Simulation summary

At the ωB97M-V//r²SCAN+rVV10 with a CCSD(T) cluster correction level, the reaction O-H* + Si(OMe)4 → O-Si(OMe)3* + MeOH (first ligand exchange) on non-crystalline SiO2 with 4.1 surface OH per nm² (1.45 nm² cell) (remark: r2SCAN+rVV10 missed its lab check on barriers; a higher saddle may lie on the way; one patch of a glass that a learned potential made) shows an activation barrier (from the adsorbed state) of 1.52 eV, a transition-state energy (relative to the separated reactants) of 0.24 eV and a reverse barrier (from the adsorbed products) of 1.14 eV.
According to DD-r²SCAN, a defect pair of a carbon-for-oxygen substitution and a titanium-for-hafnium substitution in ferroelectric orthorhombic HfO2 (in its lowest form at each charge) (remark: not checked against measurements) has a relaxation volume (charge -2, Fermi level at the valence band top) of 4.4 Å³, a relaxation volume (charge -2, Fermi level at the conduction band bottom) of 0.8 Å³, a slope of the formation energy with tensile biaxial strain in the (001) plane (charge -2, Fermi level at the valence band top) of -54 meV/% and a slope of the formation energy with tensile strain under uniaxial stress along [100] (charge -2, Fermi level at the valence band top) of 14 meV/%.
At the r2SCAN level, an O atom (bonded to 2 In and 1 Ga; 2.87 Å from the defect) at an O vacancy holding two H (charge +2; as one H on metal and a hydroxyl; the missing O was bonded to 2 In and 1 Ga; nearest metals Ga at 1.8 Å, In at 2.1 Å, In at 3.0 Å, Ga at 3.7 Å and Ga at 3.7 Å) in glassy InGaZnO4 (remark: not checked against measurements; a learned potential made the glass; without the cell's charged background, about 0.2 eV higher per unit of positive charge; with the core hole its sign may differ) shows an initial-state O 1s binding-energy shift (relative to its element's mean in the defect-free film) of -0.22 eV and an initial-state O 1s binding-energy shift (relative to the same atom without the defect) of 0.09 eV.
According to HSE06 ΔSCF on r²SCAN geometries, a defect pair of a germanium-for-zirconium substitution and a native oxygen interstitial in monoclinic ZrO2 (charge -2, on the O site with 3 Zr at 2.05 to 2.16 Å, atom: O with 3 Zr at 2.04 to 2.28 Å and 4 O at 2.42 to 2.61 Å, part of the defect) (remark: such values missed their lab check) has a core-level O 1s binding-energy shift (relative to the mean over O's sites in the perfect crystal) of -1.33 eV.
At the harmonic transition-state theory on RPBE//rev-vdW-DF2 level, the CHCHCCHC* + O* → CCHCCHC* + OH* step on the (111) surface of Rh shows a log10 of the forward rate constant in s⁻¹ (200 °C, per site at unit coverages) of -4.0, a log10 of the forward rate constant in s⁻¹ (300 °C, per site at unit coverages) of -0.9, a log10 of the forward rate constant in s⁻¹ (400 °C, per site at unit coverages) of 1.2 and a log10 of the backward rate constant in s⁻¹ (300 °C, per site at unit coverages) of 4.0.
According to r²SCAN+rVV10, the reaction Hf(NEtMe)4 → Hf(NEtMe)3* + NEtMe* (Hf(NEtMe)4 = tetrakis(ethylmethylamido)hafnium) at a full inhibitor layer of ethanol (bound by EtOH → C2H5O* + ½ H2; 5.7 per nm²) on bare Ru(0001) (1.57 nm² cell) (remark: an unconfirmed saddle; the inhibitors move aside, over an unknown barrier) has a reacting Hf-N distance at the transition state of 2.32 Å and a reacting N-Ru distance at the transition state of 3.02 Å.
According to PBEsol on rescaled r²SCAN geometries, a free-standing 0.73 nm thick (111) film of Mo [Im-3m] (8 atomic layers, with 5.8 Cl atoms/nm² adsorbed in an ordered layer on the top face, 300 K, current along [1-21]) (remark: not checked against measurements) has a ballistic conductance per width of 5.63 G₀/nm, a ballistic conductance per cross-sectional area of 0.603 ×10¹⁵ S/m², a ratio to the bulk's ballistic conductance per area of 0.472, a ratio to the bulk's conductivity (at the same constant relaxation time) of 0.147 and a ratio to the clean film's ballistic conductance (along the same crystal direction) of 0.789.
According to ωB97M-V/SMD//B3LYP-D4, the aqueous reaction H2O2 + H10OSi5 (SMILES O[SiH]1[SiH2][SiH2][SiH2][SiH2]1) → H2O + H10O2Si5 (SMILES O[SiH]1O[SiH2][SiH2][SiH2][SiH2]1) (undissociated molecules at 1 mol/L in pure water, no explicit solvent) (remark: checked against only a few measurements) has a Gibbs energy of reaction at 25 °C of -524.8 kJ/mol and an electronic energy of reaction of -544.4 kJ/mol.
According to r2SCAN, substitutional oxygen in diamond-cubic Ge [Fd-3m, cubic] has a Bader charge of the O atom (defect charge 0) of -1.22 e, a Bader charge of the O atom (defect charge -1) of -1.27 e and a Bader charge of the O atom (defect charge -2) of -1.28 e.
According to optB88-vdW//rev-vdW-DF2, the reaction 5 Al(CH3)3(g) + TiF4(g) → TiAl(s) + 4 Al(CH3)2F(g) + 7 CH3(g) (remark: this method missed its lab check, putting depositions too far uphill) has an electronic reaction energy of 11.58 eV, a reaction free energy with each gas at 1 bar (200 °C) of 7.72 eV, a reaction free energy with each gas at 1 bar (300 °C) of 7.04 eV and a reaction free energy with each gas at 1 bar (400 °C) of 6.36 eV.
At the PBEsol level, wurtzite Al0.75Sc0.25N with Be on 6.25% of the cation sites and compensating vacancies on 2.08% of the N sites (stress-free, one quasi-random Al33Sc12Be3N47 cell, single domain) (remark: not checked against measurements) shows an elastic constant C11 of 285 GPa, an elastic constant C12 of 133 GPa, an elastic constant C13 of 119 GPa, an elastic constant C33 of 220 GPa and an elastic constant C44 of 88 GPa.
According to transition-state theory on rev-vdW-DF2//r²SCAN+rVV10, the reaction Si-H* + HfI4 → Si-HfI3* + HI (ligand exchange on a hydrogen-ended surface) on H-terminated Si(100)-(2×1) with one H per dimer atom (1.18 nm² cell) (remark: not checked against measurements) has a log10 of the rate constant of crossing the barrier in s⁻¹ (from the adsorbed state, 300 °C) of -0.6 and a log10 of the rate constant of crossing the barrier in s⁻¹ (from the adsorbed state, 400 °C) of 1.5.
At the PBEsol on rescaled r²SCAN geometries (VASP) level, substitutional S solute on the P site at a coherent (111) twin boundary in cubic BP [F-43m, cubic] (a rotation twin, charge +1) (remark: not checked against measurements; uncertain by about 0.005 eV from the potential step across the fault) shows a segregation energy (on the site nearest the fault plane, negative if bound, from the side of the polar fault on which the guest's energy is lower) of 0.060 eV and a segregation energy (on the lowest site near the fault, negative if bound, from the side of the polar fault on which the guest's energy is lower) of -0.003 eV.
According to rev-vdW-DF2//PBE0-D3(BJ), the gas-phase reaction CH2F2 → CH2F + F (remark: not checked against measurements) has a reaction enthalpy at 298 K of 514.9 kJ/mol.
According to harmonic transition-state theory on optB88-vdW//rev-vdW-DF2, the reaction SiCl2I2* → SiCl2I* + I* on Ni-terminated δ-Ni2Si(100) (axes b < a < c) (remark: the same calculation in rev-vdW-DF2 missed its lab check on barriers; a bond is so stretched that an adsorbate may be little more than its pieces; the barrier may be too low, as DFT didn't follow the whole path) has a log10 of the backward rate constant in s⁻¹ (300 °C, per site at unit coverages) of -5.2.
At the PBEsol on HSE06 geometries level, a defect pair of a gallium-for-zinc substitution and a zinc vacancy in wurtzite ZnO [P63mc, hexagonal] (charge 0, spin 1/2, about C1 symmetry) shows a net spin on all the Ga atoms of 0.00 electrons, a net spin on all the O atoms of 0.87 electrons and a net spin on all the Zn atoms of 0.13 electrons.